First-principles data

[r2SCAN+rVV10] Ag2Mg3Te4 in No. 215: theoretical bandgap energy = 1.4 eV
[r2SCAN+rVV10] K7Ga9S16 in No. 1: E_f = -1.2 eV atom⁻¹
[r2SCAN] Co8Ir15Zn9 in P3m1: average volume per atom = 13 Å^3/atom
[r2SCAN] cubic pyrochlore Y2Ge2O7, (211)-oriented surface: surface energy γ = 1.5 J/m²
[r2SCAN] Li2PtSi3 in No. 194, (11-22)-oriented surface: surface energy γ = 1.1 J/m²
[evGW0 from r2SCAN] Li11Mg2Ga5Al6O24 in No. 12: minimum direct band gap (evGW0) = 8.44 eV
[r2SCAN+U] Y3Ni4Sn13 in No. 223: B_0 = 81 GPa
[HSE06, as a correction to r2SCAN+rVV10] MgNiIn4Al4F30 in No. 2, (11-2)-oriented surface (remark: about 0.9 eV more on a face of like energy): ionization potential from the HSE06 hybrid functional = 11.03 eV, E_vac − E_CBM (HSE06, most stable face) = 7.64 eV
[r2SCAN] NaBaB6Se in No. 20: density = 3.79 g/cm³, cohesive energy = 5.39 eV atom⁻¹
[r2SCAN] Zr2NiAl3 in R-3m: site magnetic moment (max.) = 0.43 Bohr magnetons, spontaneous magnetization = 0.00 T, magnitude of the spin polarization at the Fermi level = 0.00 %, energy of the lowest non-ferromagnetic order relative to the ferromagnetic state = -10 meV per magnetic atom
[r2SCAN] BaSc8C4 in No. 11: average volume per atom = 22 Å^3/atom
[r2SCAN+U] Ca8Cr7VO32 in I222: B_0 = 80 GPa
[r2SCAN+rVV10] CaMgS2 in No. 227: lowest hole effective mass in any crystal direction = 1.10 m₀, largest principal effective mass of holes = 1.10 m₀, energy separation between the VBM and the opposite-spin valence band edge = 0.00 eV, splitting between the top two valence bands at the VBM = 0.00 eV
[HSE06] InTi8Sn7F48 in No. 65: theoretical minimum vertical gap between the valence and conduction bands = 1.97 eV, theoretical SOC-corrected band gap = 1.96 eV
[r2SCAN] Ir3PtSn4 in No. 146: E_f = -0.1 eV atom⁻¹
[r2SCAN] FeGa4 in No. 123: density = 6.37 g/cm³, E_hull (compound itself excluded from the hull) = 124 meV atom⁻¹, cohesive energy = 3.16 eV atom⁻¹, N(E_F) = 0.34 per eV per atom